Simulation summary

When Mo(C₆H₆)₂ on TiN(111) with θ(O) = 1 ML in the next N lattice positions and θ(H) = 1/3 ML on top of the O (undissociated, 1.08 molecules/nm²) is calculated with r²SCAN+rVV10 (remark: an idealized termination), the Bader charge on the adsorbate (net, positive for electron loss) is 0.16 e and the work function shift upon adsorption is -0.63 eV.

We ran rev-vdW-DF2 on CO* on Mo(110) at a CO precoverage of 8.9 nm⁻² (surface cell area 1.12 nm²) and found that its Bader charge on the adsorbate (net) is -0.88 e, its adsorbate-induced work function change is 0.11 eV and its maximum harmonic vibrational wavenumber of the adsorbate is 1453 cm^-1.

When SiH₃ on Cl-precovered Rh(111) (4.0 Cl/nm²) (surface cell area 1.01 nm²) is calculated with rev-vdW-DF2 (remark: an adsorbed state may be short-lived), the Bader charge on the adsorbate (net) is 0.85 e, the adsorbate-induced work function change is -0.21 eV and the maximum harmonic vibrational wavenumber of the adsorbate is 2154 cm^-1.

When atomic N adsorbed on fluorinated β-Ga2O3(010), with 2.9 terminal F and 8.7 bridging F per nm² (adsorbate surface density 0.73 × 10¹⁸ m⁻²) is calculated with r²SCAN+rVV10 (remark: the surface is metastable, as it has a lower form; a bond of the surface opens), the Bader charge on the adsorbate (net, positive for electron loss) is -0.36 e, the adsorption-induced vacuum level shift is 0.50 eV and the magnitude of the net Hirshfeld spin moment on the adsorbate is 0.68 Bohr magnetons.